{"compound": "freestanding HfO2 membrane with (111) faces and 5 cation layers, derived from the centrosymmetric Pbcn polymorph", "system": "reference cell for hkl: 4.9 × 5.7 × 5.2 Å, adsorbate loading per face: 4 H2O per 48 Å²", "method": "LDA on r²SCAN+rVV10 geometries", "remark": "not checked against measurements", "formation energy relative to monoclinic P21/c bulk and gas-phase H2O at 0 K [meV per cation]": -30.4, "polymorph energy of the bulk from which the slab was cut, measured from the monoclinic (P21/c) bulk [meV per cation]": 184.9}
{"compound": "free-standing ZrO2 slab (parent phase: tetragonal P42/nmc, orientation: (110), cation layers: 6)", "system": "reference cell for hkl: 3.6 × 3.6 × 5.2 Å, adsorbate loading per face: 3 H2O per 26 Å²", "method": "PBEsol on r²SCAN+rVV10 geometries", "remark": "not checked against measurements", "formation energy relative to monoclinic P21/c bulk and gas-phase H2O at 0 K [meV per cation]": -97.1, "polymorph energy of the bulk from which the slab was cut, measured from the monoclinic (P21/c) bulk [meV per cation]": 78.7}